[r2SCAN+D3(BJ)-ATM] ScPd6Sb in P4/mmm, neutral Sb-on-Sc antisite, 32-atom cell: electronic density of states near the Fermi level (within about 0.4 eV) = 0.397 states/eV per atom
[PBEsol] Co₂Rh₇ in P3̄1m, point defect V_Rh (q = 0) (next to 2 Co and 10 Rh), 27-atom cell (remark: not the ground state): electronic density of states near the Fermi level (within about 0.4 eV) = 1.524 states/eV per atom, degree of spin polarisation around E_F = -2.09 %, total magnetization of the cell = 12.82 μB, maximum local spin moment = 1.805 μB
[PBEsol] Zr4GaSb in P4/mcc, neutral Sb vacancy, 24-atom cell: electronic density of states near the Fermi level (within about 0.4 eV) = 0.845 states/eV per atom
[PBEsol] C₃GeSi₄ in Pm, point defect C_Si (q = 0) (next to 3 C and 1 Ge), 32-atom cell (remark: doubtful: a reported test of magnetic order or of stability may not show what is said of it): electronic density of states near the Fermi level (within about 0.4 eV) = 0.092 states/eV per atom
[r2SCAN] N₄Sc₅ in R3̄m, point defect P_N (site 1 of 2), 6.25% P: electronic density of states near the Fermi level (within about 0.4 eV) = 0.321 states/eV per atom
[r2SCAN] Al₃CuIrNi in P4mm: electronic density of states near the Fermi level (within about 0.4 eV) = 0.241 states/eV per atom
[PBEsol] Ge₂Ni₂PdPtSi₂ in Pm: electronic density of states near the Fermi level (within about 0.4 eV) = 0.316 states/eV per atom, energy relative to the composition-weighted average of PtPdNi₂Ge₄ and PtPdNi₂Si₄ in their Pm forms = 10.36 meV/atom
[PBEsol] Cu₄Si₃Sr₂Zn in C222, point defect As_Si (4-fold site), 1 in 9: electronic density of states near the Fermi level (within about 0.4 eV) = 0.410 states/eV per atom
[r2SCAN] A15 GeNb₃, point defect Ta_Nb, 1 in 24: electronic density of states near the Fermi level (within about 0.4 eV) = 1.033 states/eV per atom
[r2SCAN] BiCa₂O₆Sn in R3, point defect V_Ca (q = 0) (site 1 of 2), 30-atom cell: electronic density of states near the Fermi level (within about 0.4 eV) = 0.101 states/eV per atom
[r2SCAN] ordered Zr₀.₅Ti₀.₅N in P3̄m1, point defect V_N (q = 0) (next to 3 Ti and 3 Zr), 32-atom cell: electronic density of states near the Fermi level (within about 0.4 eV) = 0.376 states/eV per atom
[PBEsol] Ge₂W in I4/mmm, point defect Ag_Ge, 1 in 18: electronic density of states near the Fermi level (within about 0.4 eV) = 0.337 states/eV per atom
[rVV10] Nb₂S₇TeW₂ in Cm (remark: doubtful: it relaxed to a cell whose proportions differ from the given one's by over 8%): electronic density of states near the Fermi level (within about 0.4 eV) = 0.525 states/eV per atom
[r2SCAN] Al₂C₂CrNb₃ in P3m1, point defect V_Al (q = 0) (12-fold site), 32-atom cell: electronic density of states near the Fermi level (within about 0.4 eV) = 0.524 states/eV per atom
[HSE06] CuFe₂Sc₅ in Fmmm, point defect V_Fe (q = 0), 32-atom cell: electronic density of states near the Fermi level (within about 0.4 eV) = 0.727 states/eV per atom
[PBEsol] B₆N₅P in Pmm2, point defect V_P (q = 0), 48-atom cell: electronic density of states near the Fermi level (within about 0.4 eV) = 0.062 states/eV per atom